Simulation summary

hexagonal Co2PBi (P-6m2, #187) / DFT-PBEsol / formation enthalpy -0.16 eV/atom
TaNb2V3N6 (Pm), -2% uniaxial strain along [010] / DFT-PBEsol / near-Fermi-level density of states (DOS, window half-width ≈ 0.4 eV) 0.170 states/eV per atom / elastic strain energy 6.650 meV per atom / uniaxial stress (tension positive) -11.27 GPa
monoclinic Ga2Al2SiO8 (C2/m, #12), biaxially strained by -0.8% in the (001) plane / DFT-PBE / calculated direct band gap 3.308 eV
monoclinic Pb7S2Se5 (C2/m, #12) / DFT-PBE / formation enthalpy -0.63 eV/atom
tetragonal Na3Cl2Br (I4/mmm, #139) / PW91 / average volume per atom 24.8 Å3/atom
monoclinic indium disilicate (In2Si2O7) (C2/m, #12) / DFT-HSE06 / calculated E_g 4.77 eV
hexagonal MoSeTe (P63mc, #186), biaxially strained by -1% in the (0001) plane / PBE+D3(BJ) / average volume per atom 21.5 Å3/atom
monoclinic Al2Hf2O7 (C2/m, #12) / MACE-MPA-0 (machine-learned potential) / formation enthalpy -3.26 eV/atom
rhombohedral perovskite potassium niobate, biaxially strained by +0.8% in the (0001) plane / PET-OMAD-S (machine-learned potential) / elastic strain energy 1.403 meV per atom / avg. in-plane stress (+ = tension) 2.124 GPa
orthorhombic Co2IrAl (Immm, #71) / DFT-PBEsol / magnetization M 0.84 μB per atom
VTi3Si4 (Pmmm) / PET-OMAD-S (machine-learned potential) / K_0 144 GPa
tetragonal Co2NiSi6 (I4/mmm, #139), uniaxially strained by +2% along [110] / WC / calculated E_g 0.00 eV
tetragonal Mg4InNbO8 (I-4, #82) / DFT (LDA) (remark: doubtful: it includes the strain energy of another functional's geometry) / formation enthalpy -2.64 eV/atom
Cd3ZnTe2Se2 (Cmm2), +1.5% uniaxial strain along [010], other dimensions held / PET-OMAD-S (machine-learned potential) / elastic strain energy 1.538 meV per atom / uniaxial stress (tension positive) 1.100 GPa
B2NP (P3m1) / DFT (LDA) / lowest zone-center optical phonon frequency (negative if imaginary) 269.0 cm-1
tetragonal Mn3Fe2Ni5 (P4/mmm, #123) / DFT-PBE / formation enthalpy -0.01 eV/atom